DFT results

formula  system  theory  remark  electron affinity [eV]
ScSbSeTe2  free-standing 2D crystal, both in-plane lattice constants changed by -1.2%  DFT-HSE06  doubtful  4.60